{"formula": "Cu₆MnWSe₈ (copper manganese tungsten selenide)", "sg": "P4̄m2", "case": "neutral V_Se (next to 3 Cu and 1 Mn), supercell of 32 atoms", "xc": "PBE0", "calculated max. energy gap near E_F [eV]": 0.875, "calculated E_LUMO − E_HOMO [eV]": 0.875, "cell spin magnetic moment [μ_B]": 8, "largest atomic spin magnetic moment [μ_B]": 4.348}
{"formula": "SiGeBi₂Te₆", "sg": "P31m", "xc": "r2SCAN", "remark": "doubtful: it includes the strain energy of another functional's geometry", "formation energy per atom [eV per atom]": -0.21}
{"formula": "Ca2Zn2Bi3", "sg": "P-1", "xc": "r²SCAN+rVV10", "remark": "doubtful: the average over energy may be far from the value at the Fermi level itself, and can even change the other way", "density of electronic states g(E) within roughly 0.4 eV on either side of the Fermi level [states/eV per atom]": 0.116}
{"formula": "SrCuPtGe₂ (strontium copper platinum germanide)", "sg": "I4̄m2", "xc": "PBEsol", "density of electronic states g(E) within roughly 0.2 eV on either side of the Fermi level [states/eV per atom]": 0.485}
{"formula": "CaYPd6", "sg": "P-6m2", "case": "neutral Ca-on-Pd antisite (site 2 of 2), 24-atom cell, from the pure elements", "xc": "rVV10", "remark": "doubtful: it includes the strain energy of another functional's geometry", "defect formation energy [eV]": 0.04}
{"formula": "Ba₂CrNbO₆ (barium chromium niobium oxide)", "sg": "Fm3̄m", "xc": "DD-r²SCANH", "remark": "not the ground state", "largest atomic spin magnetic moment [μ_B]": 2.839}
{"formula": "Ti₄SiBi₂", "sg": "I4/mcm", "case": "(101)-oriented surface, t_film = 8.9 Å", "xc": "optB88-vdW", "vacuum work function [eV]": 3.68}
{"formula": "MgV2Rh3", "sg": "P4/mmm", "xc": "SevenNet-0 (machine-learned potential)", "formation energy per atom [eV per atom]": -0.45}